DFT results

- trivalent silicon center bonded to one Si and two O atoms near the interface in SiO2-covered Si0.75Ge0.25(110) strained to match Si, 1.4 Å into the amorphous SiO2 from interface 1, total charge 0, reaction: Si-H + NH3 → Si-NH2 + H2: r²SCAN (remark: one path at one site in one model; an end point may not be fully relaxed; not checked against measurements) energy of the reaction's starting structure, taking the isolated uncharged passivated site plus NH3 in vacuum as zero 0.23 eV, final-state energy relative to the isolated neutral passivated site and gas-phase NH3 0.20 eV
- Ge dangling bond bonded to two Si atoms and one Ge atom near the interface between SiO2 and fully relaxed Si0.5Ge0.5(001), 0.5 Å into the Si0.5Ge0.5 from interface 2, total charge 0, reaction: Ge-H + NH3 → Ge-NH2 + H2: HSE (remark: one path at one site in one model; the bonds that change differ from those named; an end point may not be fully relaxed; not checked against measurements) energy of the reaction's starting structure, taking the isolated uncharged passivated site plus NH3 in vacuum as zero 0.19 eV, saddle-point energy measured from the neutral passivated site and a gas-phase NH3 molecule at infinite separation 1.70 eV, final-state energy relative to the isolated neutral passivated site and gas-phase NH3 1.45 eV